compound; symmetry; system; functional; remark; ΔEf [eV atom⁻¹]; expt.
monoclinic HfTiGe2O8; Pm, no. 6; -; PBEsol; -; -2.39; -
monoclinic SnGeSeTe; Cm, no. 8; -; PBEsol; -; -0.24; -
tetragonal Hg5S4Te; I-4m2, no. 119; -; PET-MAD-S 1.6 (machine-learned potential); -; -0.21; -
orthorhombic Mo3FeCo2B3; Amm2, no. 38; -; PBE; doubtful: it includes the strain energy of another functional's geometry; -0.37; -
SnAl2; P6222; -; PBE+D3(BJ); doubtful: it includes the strain energy of another functional's geometry; 0.17; -
rhombohedral La3ScO6; R3, no. 146; -; SevenNet-0 (machine-learned potential); -; -3.45; -
monoclinic Si5C3Ge2; Cm, no. 8; -; PBE; -; 0.15; -
BiVC2; P3m1; sheet, 1 layer; PBE+D3(BJ); -; 0.89; -
rhombohedral Cs4SnGeCl12; R-3m, no. 166; -; PBEsol; -; -1.56; -
cubic Cu3Ni; Pm-3m, no. 221; -; BLYP; doubtful: it includes the strain energy of another functional's geometry; 0.08; -
spinel CdGa2O4; Fd-3m, no. 227; -; revPBE; doubtful: it includes the strain energy of another functional's geometry; -1.47; formation enthalpy = -324.1 kcal/mol (298 K)
hexagonal CaLaSn; P63/mmc, no. 194; -; PBE; -; -0.61; -
rosiaite-type CaSb2O6; -; -; r²SCAN; -; -2.14; -
hexagonal ThCoSn; P-62m, no. 189; -; r²SCAN; -; -0.45; -
rhombohedral InGaS3; R32, no. 155; -; r²SCAN+D4; doubtful: it includes the strain energy of another functional's geometry; -0.74; -
rhombohedral TiZrNTe2; R3m, no. 160; -; LDA; doubtful: it includes the strain energy of another functional's geometry; -1.23; -